First-principles data

[DFT-PBEsol] NaIn2I3 [Immm], (001) surface, 14.3 Å film: E_vac − E_CBM = 3.25 eV
[DFT-PBEsol] MnGa2O4 [Fd-3m] (remark: not the ground state): magnetization M = 0.71 μB per atom
[DFT-HSE06] NaHgPO4 [Cmcm], Ge_P center, 1 in 4: computed largest eigenvalue gap in the neighborhood of the Fermi level = 2.126 eV, computed E_gap (HOMO-LUMO) = 0.329 eV, total spin moment m_s of the cell = 1 μB, maximum spin magnetic moment on a single atom = 0.398 μB
[v2-sregTM] Mn2AsSb [P-6m2], (11-20) surface, 3.7 Å film: density of states N(E) averaged over approximately E_F ± 0.2 eV = 0.618 states/eV per atom, maximum spin magnetic moment on a single atom = 3.631 μB
[DFT-HSE06] FeIr2Rh, thin (100)-oriented layer, about 8 Å thick ({110} on the underlying tetragonal axes) (remark: doubtful): E_vac − E_F = 4.72 eV
[rev-vdW-DF2] CaTlSCl [R3m]: direction-averaged hole mass m_h (harmonic mean) = 0.678 m_0
[MACE-MPA-0 (machine-learned potential)] BaRu2O6 [P-31m]: bulk modulus B_0 = 83 GPa
[DFT-r2SCAN] Sr2Ir3AuGa4 [C222], Pb substituting for Ga (site 1 of 3), 1 in 12: substitutional energy = 1.35 eV